{"compound": "gaseous FeCl2(CO)3⁻", "system": "doublet, anion of: tricarbonyldichloroiron", "method": "ωB97X-D3(BJ)", "min. Hirshfeld spin pop., single carbonyl ligand": -0.07, "highest Hirshfeld spin density on any one CO ligand": -0.02}
{"compound": "gaseous Co(SiCl3)(CO)4⁺", "system": "doublet, cation of: tetracarbonyl(trichlorosilyl)cobalt", "method": "ωB97X-D3(BJ)", "min. Hirshfeld spin pop., single carbonyl ligand": 0.01, "highest Hirshfeld spin density on any one CO ligand": 0.02}
{"compound": "gaseous Mo(C2H4)(CO)5⁺", "system": "doublet, cation of: pentacarbonyl(ethylene)molybdenum", "method": "ωB97X-D3(BJ)", "min. Hirshfeld spin pop., single carbonyl ligand": 0.00, "highest Hirshfeld spin density on any one CO ligand": 0.11}
{"compound": "gaseous FeI(CO)3⁺", "system": "quintet, cation of: tricarbonyliodoiron", "method": "ωB97X-D3(BJ)", "remark": "a ground state's spin is unsure", "min. Hirshfeld spin pop., single carbonyl ligand": 0.04, "highest Hirshfeld spin density on any one CO ligand": 0.06}
{"compound": "gaseous CoMe(CO)3⁻", "system": "doublet, anion of: tricarbonyl(methyl)cobalt", "method": "ωB97X-D3(BJ)", "min. Hirshfeld spin pop., single carbonyl ligand": -0.03, "highest Hirshfeld spin density on any one CO ligand": -0.02}
{"compound": "gaseous Ir(allyl)(CO)3⁺", "system": "doublet, cation of: (allyl)tricarbonyliridium", "method": "ωB97X-D3(BJ)", "min. Hirshfeld spin pop., single carbonyl ligand": 0.06, "highest Hirshfeld spin density on any one CO ligand": 0.10}
{"compound": "gaseous IrMe(CO)3⁻", "system": "doublet, anion of: tricarbonyl(methyl)iridium", "method": "ωB97X-D3(BJ)", "min. Hirshfeld spin pop., single carbonyl ligand": 0.11, "highest Hirshfeld spin density on any one CO ligand": 0.35}